Calculated properties

When a Ga atom (bonded to 4 O; 2.25 Å from the defect) at interstitial H (charge -1; as a hydroxyl; nearest metals Ga at 2.2 Å, In at 2.5 Å, Zn at 2.6 Å, Ga at 2.7 Å and Ga at 2.8 Å) in amorphous InGaZnO4 (cooled at 3 K/ps) is calculated with DFT (r2SCAN) (remark: not checked against measurements; a learned potential made the glass; it may ionize in a larger cell; metals trap two of the electrons, and in HSE06 such forms are almost never as stable as charge +1; includes a lasting rearrangement of the glass; without the cell's charged background, about 0.2 eV higher per unit of positive charge; with the core hole its sign may differ), the Ga 1s binding energy shift in the initial-state approximation, relative to the Ga mean in the pristine film is 0.23 eV and the Ga 1s binding energy shift without final-state effects, relative to the same atom in the absence of the defect is 0.19 eV. When a Ga atom (bonded to 5 O; 3.26 Å from the defect) at interstitial H (charge -1; as a hydroxyl; nearest metals In at 2.5 Å, In at 2.7 Å, Zn at 2.8 Å, Zn at 2.8 Å and In at 2.9 Å) in amorphous indium gallium zinc oxide with an atomic ratio of In:Ga:Zn = 2:1:1 is calculated with DFT (r2SCAN) (remark: not checked against measurements; a learned potential made the glass; the structure isn't a minimum in HSE06; metals trap two of the electrons, and in HSE06 such forms are almost never as stable as charge +1; includes a lasting rearrangement of the glass; without the cell's charged background, about 0.2 eV higher per unit of positive charge; with the core hole its sign may differ), the Ga 1s binding energy shift in the initial-state approximation, relative to the Ga mean in the pristine film is -0.04 eV and the Ga 1s binding energy shift without final-state effects, relative to the same atom in the absence of the defect is 0.41 eV.